- Pnnm RuSb2(110) on P21/c Ca3WO6(010): r²SCAN+rVV10 work of separation (WoS) 0.810 J/m², shortest interatomic distance across the interface 2.03 Å, dipole-induced potential shift at the interface 0.551 eV
- BaZnOS (001)/ε-GaSe (0001): r²SCAN+rVV10 work of separation (WoS) 0.243 J/m², shortest interatomic distance across the interface 3.41 Å, dipole-induced potential shift at the interface 0.00893 eV
- Pt (110)/HoTl (110), fit 2: r²SCAN+rVV10 work of separation (WoS) 4.32 J/m², shortest interatomic distance across the interface 2.54 Å, V_CPD 1.64 eV
- Y2BiO2 (103)/TiSi2 (010) (Fddd), fit 3: r²SCAN+rVV10 work of separation (WoS) 1.39 J/m², shortest interatomic distance across the interface 1.98 Å, V_CPD -0.906 eV
- RbTmS2 (0001)/CaS (100): r²SCAN+rVV10 work of separation (WoS) 0.157 J/m², shortest interatomic distance across the interface 3.63 Å, dipole-induced potential shift at the interface -0.626 eV
- cubic GaN (111)A/hexagonal MoS2 (0001): r²SCAN+rVV10 work of separation (WoS) 0.605 J/m², shortest interatomic distance across the interface 1.59 Å, dipole-induced potential shift at the interface -0.0328 eV
- HfSi (001)/BaCu2O2 (112): r²SCAN+rVV10 (remark: this method failed a lab check: work of separation) work of separation (WoS) 2.51 J/m²
- Zr9S2 (101)/Cu3Sn (100): r²SCAN+rVV10 work of separation (WoS) 2.98 J/m², shortest interatomic distance across the interface 2.60 Å, V_CPD -1.21 eV
- AlGaAs2 (112) [zincblende (110)]/HfSiO4 (101): r²SCAN+rVV10 work of separation (WoS) 0.811 J/m², shortest interatomic distance across the interface 1.79 Å, dipole-induced potential shift at the interface 1.77 eV
- GaAs (110)/Sr3As4 (010): r²SCAN+rVV10 work of separation (WoS) 0.723 J/m², shortest interatomic distance across the interface 2.51 Å, dipole-induced potential shift at the interface 1.31 eV
- F-43m ZnSe(100) on I4mm Pb2ZrTiO6(110) [perovskite (100)]: r²SCAN+rVV10 work of separation (WoS) 1.10 J/m², shortest interatomic distance across the interface 1.93 Å, dipole-induced potential shift at the interface 0.782 eV
- TbMg (100)/bcc W (110), fit 2: r²SCAN+rVV10 work of separation (WoS) 3.21 J/m², shortest interatomic distance across the interface 2.88 Å, V_CPD -2.07 eV
- Pnnm FeSe2(010) on Pn-3m Cu2O(110): r²SCAN+rVV10 work of separation (WoS) 0.981 J/m², shortest interatomic distance across the interface 2.24 Å, dipole-induced potential shift at the interface 0.489 eV
- Pm-3m HfRu(110) on P63mc Al4SiC4(10-10): r²SCAN+rVV10 (remark: this method failed a lab check: work of separation) work of separation (WoS) 3.40 J/m²
- Au (100)/TiAlN2 (001) [rock salt (100)]: r²SCAN+rVV10 work of separation (WoS) 2.20 J/m², shortest interatomic distance across the interface 2.60 Å, V_CPD 3.47 eV
- Li2Te (111)/Ge (111): r²SCAN+rVV10 work of separation (WoS) 0.558 J/m², shortest interatomic distance across the interface 2.59 Å, dipole-induced potential shift at the interface -1.58 eV
- F-43m DyNiSb(100) on Amm2 BaTiO3(100): r²SCAN+rVV10 work of separation (WoS) 1.65 J/m², shortest interatomic distance across the interface 1.80 Å, dipole-induced potential shift at the interface -0.184 eV
- SrSnO3 (001)/AlInP2 (112) [zincblende (110)]: r²SCAN+rVV10 work of separation (WoS) 1.62 J/m², shortest interatomic distance across the interface 1.81 Å, dipole-induced potential shift at the interface -1.27 eV
- Ti3AlN (100)/PtSi (011): r²SCAN+rVV10 work of separation (WoS) 2.80 J/m², shortest interatomic distance across the interface 2.41 Å, V_CPD -0.860 eV
- P63/mmc Hf3Al3C5(0001) on Pnma YScO3(001): r²SCAN+rVV10 (remark: this method failed a lab check: work of separation) work of separation (WoS) 2.76 J/m²
- GeSb2Te4 (0001)/RbSmS2 (0001): r²SCAN+rVV10 work of separation (WoS) 0.230 J/m², shortest interatomic distance across the interface 3.81 Å, dipole-induced potential shift at the interface 1.97 eV
- Ir (110)/K2Se3 (100), fit 2: r²SCAN+rVV10 (remark: this method failed a lab check: work of separation) work of separation (WoS) 2.05 J/m²
- TiNiSn (100)/Si (100): r²SCAN+rVV10 work of separation (WoS) 2.63 J/m², shortest interatomic distance across the interface 2.28 Å, dipole-induced potential shift at the interface -0.633 eV
- Na (110)/VB2 (10-12), fit 2: r²SCAN+rVV10 work of separation (WoS) 1.54 J/m², shortest interatomic distance across the interface 2.47 Å, V_CPD -2.20 eV